Task: estimate the RPBE//rev-vdW-DF2 result for CO-precovered Mo(321) (6.6 CO per nm²) with adsorbed Mo(CO)6 (1.67 nm² cell) (remark: the same calculation in rev-vdW-DF2 missed its lab check on clean surfaces; an adsorbed state may be short-lived).
Answer: adsorbate binding energy (negative = attractive) -0.21 eV and change in adsorption energy relative to the clean surface (positive = weaker binding) 2.19 eV